Simulation summary

At the vdW-DF2 level, AgCuNiSn (space group #47) shows a computed electronic band gap of 0.00 eV. According to WC, TaVPd (space group P4mm) (at 4.5 GPa) has a near-Fermi-level density of states (DOS, window half-width ≈ 0.2 eV) of 0.905 states/eV per atom. According to r2SCAN+D3(BJ), SnPt2S2Se4 (space group P3m1) (+1.2% uniaxial strain along [1-100]) has a lattice parameter along the a axis of 3.730 Å, a c of 16.45 Å, a mass density of 7.503 g/cm³, an average nearest-neighbor distance of 2.526 Å, a shortest Sn–X distance (X in the first shell) of 2.589 Å and a largest Sn–ligand distance in the first coordination shell of 2.687 Å. According to DFT-PBEsol, Nb3TiSi2Sn2 (space group #156) (remark: without LO-TO splitting) has a top zone-centre optical mode of 427 cm-1. According to DFT-PBEsol, Ti2FeIrCo2Al2 (space group #115) has a vt (polycrystal) of 3.207 km/s and a Debye temperature from elastic wave velocities of 460.8 K. According to DFT-PBEsol, barium metasilicate (space group #19) (at 6 GPa) has a cell volume per atom of 14.5 Å³ per atom. According to optPBE-vdW, Ni4Sn3Sb (space group #12) (remark: doubtful: it includes the strain energy of another functional's geometry) has a relative energy E_rel (reference: Pmm2 ordering) of 1.540 meV/atom. At the DFT-PBEsol level, PtFe5 (space group C2/m) (no spin) shows a cell volume per atom of 10.8 Å³ per atom.